Calculated properties

Within PBEsol, WTi2V2C5 (R3m) (remark: doubtful: it includes the strain energy of another functional's geometry) is found to have a formation energy of -0.61 eV/atom.